Simulation summary

DFT (r2SCAN) run on Bi₃RhZrIr₃O₁₄ (space group C2/m, no. 12) (remark: the magnetic order is undecided) finished: net spin moment = 0.02 μ_B/atom
DFT (r2SCAN) run on Mg2TaO4 (space group P2), no spin finished: E_f = -2.90 eV atom⁻¹